Simulation summary

Task: estimate the GGA-PBEsol result for Pb substituting for Ge (Pb_Ge) in A15 Nb3Ge [Pm-3n] (1 out of 8).
Answer: average DOS within approximately ±0.4 eV of the Fermi level 1.075 states/eV per atom

Q: What does vdW-DF-cx give for Fe substituting for Mo (Fe_Mo) (site 2 of 2) in Mo2 Re1 S8 Zr1 [Pmm2] (1 out of 4)?
A: The average DOS within approximately ±0.4 eV of the Fermi level is 0.377 states/eV per atom.

Q: What does r²SCAN+D3(BJ) give for a neutral Hf vacancy (site 2 of 2) in Hf2ZrVSe8 [P2/m] (24-atom cell)?
A: The average DOS within approximately ±0.4 eV of the Fermi level is 0.360 states/eV per atom, the spin polarisation of the electronic states near the Fermi level is 45.94 % and the maximum spin magnetic moment on a single atom is 1.486 μ_B.

Q: What does r²SCAN+rVV10 give for Y substituting for Zr (Y_Zr) in Fe3 Mo1 Zr2 [R-3m] (1 out of 12)?
A: The average DOS within approximately ±0.4 eV of the Fermi level is 0.706 states/eV per atom, the M_tot per cell is 0.078 μ_B and the maximum spin magnetic moment on a single atom is 2.525 μ_B.

Q: What does GGA-PBEsol give for Sc4BiAsSe2 [P2/m]?
A: The average DOS within approximately ±0.4 eV of the Fermi level is 0.439 states/eV per atom.

Q: What does OFR2 give for Au6 La1 [C2/c]?
A: The average DOS within approximately ±0.4 eV of the Fermi level is 0.388 states/eV per atom.

Task: estimate the r²SCAN result for Ti19MnGe14 [P312].
Answer: average DOS within approximately ±0.4 eV of the Fermi level 0.636 states/eV per atom, spin polarisation of the electronic states near the Fermi level 3.36 % and maximum spin magnetic moment on a single atom 3.378 μ_B

Q: What does DFT-LDA give for neutral antisite As on the Au sublattice (As_Au) in As1 Au1 C2 Ti4 [P-6m2] (cell size N_atoms = 32)?
A: The average DOS within approximately ±0.4 eV of the Fermi level is 0.661 states/eV per atom.

Q: What does HSE give for Ti substituting for Ta (site 2 of 3) in Ta3Nb2VC6 [P3m1] (1 in 12) (remark: doubtful: the cells may differ in a second way, such as a distortion that only some of them made, so their differences needn't come from the stated change)?
A: The average DOS within approximately ±0.4 eV of the Fermi level is 0.273 states/eV per atom.

Task: estimate the sX-LDA result for La3 Sb4 Y1 [Cmmm].
Answer: average DOS within approximately ±0.4 eV of the Fermi level 0.127 states/eV per atom

Task: estimate the HSE result for Pb substituting for Zr (Pb_Zr) in N8 Ta1 Y3 Zr3 [R-3m] (1 out of 12).
Answer: average DOS within approximately ±0.4 eV of the Fermi level 0.149 states/eV per atom

Q: What does GGA-PBEsol give for neutral antisite Rh on the Mg sublattice (Rh_Mg) (site 2 of 2) in Fe1 Ge1 Mg2 Rh4 [P4/mmm] (cell size N_atoms = 32)?
A: The average DOS within approximately ±0.4 eV of the Fermi level is 0.499 states/eV per atom, the spin polarisation of the electronic states near the Fermi level is -6.56 %, the M_tot per cell is 18.62 μ_B and the maximum spin magnetic moment on a single atom is 3.296 μ_B.